Calculated properties

When tetragonal AgIrTi2 in P4/mmm is calculated with GGA-PBEsol, the average DOS within approximately ±0.2 eV of the Fermi level is 0.989 states/eV per atom, the mean Fermi speed is 2.981 10⁵ m/s, the C11 is 306.9 GPa, the C12 is 97.24 GPa, the C13 is 151.1 GPa and the C33 is 272.4 GPa.
When tetragonal Ni2TaSi2 in I4/mmm is calculated with r2SCAN+rVV10, the average DOS within approximately ±0.2 eV of the Fermi level is 0.459 states/eV per atom.
We ran WC on tetragonal ZnAgCuPt in P4mm and found that its average DOS within approximately ±0.2 eV of the Fermi level is 0.276 states/eV per atom and its mean Fermi speed is 9.120 10⁵ m/s.
We ran SCAN on antiperovskite ZnNi3C (under biaxial strain of +0.8% in the (001) plane) and found that its average DOS within approximately ±0.2 eV of the Fermi level is 0.916 states/eV per atom.
We ran r²SCAN on rhombohedral GaW2C in R3m and found that its average DOS within approximately ±0.2 eV of the Fermi level is 0.596 states/eV per atom and its mean Fermi speed is 4.438 10⁵ m/s.
We ran HLE17 on Y2Sc6N in Fm-3m and found that its average DOS within approximately ±0.2 eV of the Fermi level is 1.793 states/eV per atom.
When tetragonal copper monoxide (CuO) in P4_2/mmc (under biaxial strain of +1.5% in the (100) plane) is calculated with r2SCAN+rVV10, the average DOS within approximately ±0.2 eV of the Fermi level is 0.561 states/eV per atom, the mean Fermi speed is 2.922 10⁵ m/s, the total energy per atom referenced to zero strain is 4.365 meV/atom and the average in-plane stress (tensile positive) is 4.717 GPa.
We ran r2SCAN+D3(BJ)-ATM on orthorhombic Cu2GeS2Se in Imm2 (under biaxial strain of +0.5% in the (001) plane) and found that its average DOS within approximately ±0.2 eV of the Fermi level is 0.038 states/eV per atom, its total energy per atom referenced to zero strain is 0.287 meV/atom and its average in-plane stress (tensile positive) is 0.478 GPa.